B on Ga's site next to Li on Ga's site in wurtzite GaN (P63mc) (in its lowest form at each charge) was studied in DD-r2SCAN (remark: not checked against measurements), where its transition level ε(−1/−2) measured from the VBM equals 1.68 eV, its d(E_T − E_V)/dp, -1/-2 level equals -6 meV/GPa and its pressure coefficient of the depth of the (-1/-2) charge transition level below the conduction band edge equals 43 meV/GPa. Interstitial titanium (Ti_i) in 4H-CSi (P6_3mc) was studied in G₀W₀@r2SCAN + r2SCAN relaxation energies (remark: a lower state may be missing; less sure for a partly filled d or f shell; an unsure finite-size correction; the host's gap may be too narrow; not converged with the cell's size; not checked against measurements), where its transition level ε(+4/+3) measured from the VBM equals 0.52 eV. W_Se in free-standing monolayer 2H-WSe2 under 2% biaxial compressive strain was studied in r2SCAN+rVV10 (remark: the same atoms are lower as another defect; such values missed their lab check), where its transition level ε(+1/0) measured from the VBM equals 0.62 eV, its transition level ε(+1/0) measured down from the CBM equals 1.14 eV, its ε(+1/0) vs. vacuum equals -4.64 eV, its transition level ε(0/−1) measured from the VBM equals 1.58 eV, its transition level ε(0/−1) measured down from the CBM equals 0.18 eV and its ε(0/-1) vs. vacuum equals -3.68 eV. Oxygen-site arsenic (AsO) in m-HfO2 (3-fold Hf-coordinated O site, mean distance 2.08 Å, total magnetic moment 1 μB for q = +2 and 0 μB for q = +1, metastable configuration for q = +1) was studied in HSE (remark: it has rearranged away from the named sites; one charge is never the lowest (negative U)), where its transition level ε(+2/+1) measured from the VBM equals 2.74 eV and its transition level ε(+2/+1) measured down from the CBM equals 2.98 eV. Within DD-RSH-CAM, interstitial tungsten (W_i) in hexagonal La2O3 (P-3m1) (remark: a lower state may be missing; spin-orbit coupling matters here, and is left out; less sure for a partly filled d or f shell; r2SCAN misplaces the host's 4f levels; an unsure finite-size correction; the host's gap may be too wide; this method missed its lab check) is found to have a transition level ε(+6/+4) measured from the VBM of 3.04 eV and a transition level ε(+6/+4) measured down from the CBM of 3.24 eV. Interstitial platinum (Pt_i) in β-N4Si3 (P6_3/m) (spin magnetic moments of 1 and 0 μB in charge states -1 and -2, respectively) was studied in DD-r2SCAN (remark: one charge is never the lowest (negative U)), where its transition level ε(−1/−2) measured from the VBM equals 4.69 eV and its transition level ε(−1/−2) measured down from the CBM equals 2.26 eV. the intralayer Mo interstitial in freestanding monolayer 2H-MoS2 under 2% biaxial tensile strain was studied in r2SCAN+rVV10 (remark: such values missed their lab check), where its transition level ε(+1/0) measured from the VBM equals 0.10 eV, its transition level ε(+1/0) measured down from the CBM equals 1.19 eV, its ε(+1/0) vs. vacuum equals -5.91 eV, its transition level ε(0/−1) measured from the VBM equals 1.70 eV, its transition level ε(0/−1) measured down from the CBM equals -0.40 eV and its ε(0/-1) vs. vacuum equals -4.32 eV. The hydrogen-palladium pair (H_i–Pd_Si) in diamond cubic Si (Fd-3m) (spin magnetic moments of 0 and 1 μB in charge states +1 and 0, respectively) was studied in DD-r2SCAN, where its transition level ε(+1/0) measured from the VBM equals 0.41 eV and its transition level ε(+1/0) measured down from the CBM equals 0.73 eV.